DFT results

Mg3HfIr8 in P3m1, No. 156 / HSE / average DOS within approximately ±0.4 eV of the Fermi level: 0.401 states/eV per atom
SrLa3Mg4 in I4/mmm / vdW-DF-cx / average DOS within approximately ±0.4 eV of the Fermi level: 1.022 states/eV per atom
Mg8Pd2Ag4SnSi in C2/m, No. 12, at 3 GPa / r²SCAN / average DOS within approximately ±0.4 eV of the Fermi level: 0.264 states/eV per atom
Pt2Co3Ni2Al7 in P2/m, No. 10, strained +3% in shear between [010] and [100] / PBEsol+SOC / average DOS within approximately ±0.4 eV of the Fermi level: 0.518 states/eV per atom / maximum atom-resolved spin moment: 0.530 μ_B / maximum absolute local orbital moment: 0.022 μ_B
Sn5S6Te4 in P3m1, +1.6% biaxial strain in the (0001) plane, other dimensions held / r2SCAN+D3(BJ) / average DOS within approximately ±0.4 eV of the Fermi level: 0.210 states/eV per atom / average of the two in-plane principal stresses (tension taken as positive): 1.816 GPa
Nb4Co3Ni3Ga2 in Pm, No. 6 / HSE / average DOS within approximately ±0.4 eV of the Fermi level: 0.751 states/eV per atom
CoSn in P2_1/c, No. 14 / GGA-PBEsol (remark: doubtful: the average over energy may be far from the value at the Fermi level itself, and can even change the other way) / average DOS within approximately ±0.4 eV of the Fermi level: 0.540 states/eV per atom
LiScPdGe in P-43m, No. 215, (111) in-plane biaxial strain of -1.5% / AM05 / average DOS within approximately ±0.4 eV of the Fermi level: 0.468 states/eV per atom